Within DFT-LDA, monoclinic Mg2B3 (C2/m, monoclinic) (on the lattice of Mg2C3) (remark: doubtful: a control may not isolate what it is meant to, or may not be quite as described) is found to have a calculated E_gap of 0.00 eV.

orthorhombic CS2 (carbon disulfide) (Cmce, orthorhombic) was studied in CAM-B3LYP, where its calculated E_gap equals 7.06 eV.